| Formula | Case | Method | Remark | Result |
|---|---|---|---|---|
| VGe2 on 4H-SiC(000-1) | - | r²SCAN with HSE06 band edges | this method failed its lab check | barrier height ΦBn 1.95 eV; barrier height ΦBp 1.19 eV |
| 1L HfS2 supported on Mo(110) | - | r²SCAN+rVV10 | the sheet didn't stay whole | unrelaxed work of separation W_sep 2.277 J/m2; equilibrium interlayer distance deq 2.041 Å; WF of the contact 4.615 eV; vacuum level shift on adding the 2D layer 0.268 eV |
| L10 NbIr(110)/trigonal CaCd2Sb2(0001) stack | - | r²SCAN+rVV10 | - | shortest nearest-neighbor distance across the interface 2.63 Å; interface dipole potential step ΔV 0.89 eV |
| cubic Na2S(110)/orthorhombic CaSc2O4(001) stack | - | r²SCAN+rVV10 | - | ideal work of separation 0.76 J/m2; shortest nearest-neighbor distance across the interface 2.47 Å; interface dipole potential step ΔV 0.40 eV |
| a-HfO2–Zn3Ta interface | - | r²SCAN with HSE06 band edges | a learned potential made the glass; doubtful | barrier height ΦBp 4.082 eV |
| a-HfO2–SbSi interface | - | r2SCAN | a learned potential made the glass | work function of the metal surface exposed by separating the interface 4.602 eV; unrelaxed work of separation 0.843 J/m2 |
| orthorhombic Mo2C(101)/cubic HfO2(111) stack | - | r²SCAN+rVV10 | - | shortest nearest-neighbor distance across the interface 2.13 Å; interface dipole potential step ΔV -0.17 eV |
| Os(0001) bonded to Ti-ended Ti5Si3(10−11) | - | r²SCAN+rVV10 | - | interlayer distance at the interface 1.66 Å |
| N_Ge at the NiGe(001)/Ge(001) interface | areal density 1.03 × 10¹⁴ cm⁻² | HSE06 | another sort of site lies lower; the Fermi level reaches a band edge; an idealized interface; the same calculation in r2SCAN failed its lab check | barrier height for electrons (ΦB,n) 0.58 eV; ΦBp 0.16 eV |
| hexagonal NbN(10-10)/rhombohedral KSmS2(10-14) stack | - | r²SCAN+rVV10 | this method failed a lab check: work of separation | ideal work of separation 0.80 J/m2 |
| GaAs0.625P0.375/In0.5625Ga0.4375P on GaAs(001) | - | HSE06 + SOC | - | CBM of the second layer relative to the first layer -0.089 eV; VBM of the first layer relative to the second layer 0.319 eV; theoretical Eg(first layer) 1.605 eV; theoretical Eg(second layer) 1.835 eV |
| interface of InP with HgxZn1−xSe (x = 0.4375) on InP(110) | - | HSE06 + SOC | - | VBM of the first layer relative to the second layer 0.070 eV; theoretical Eg(first layer) 1.384 eV; theoretical Eg(second layer) 0.981 eV |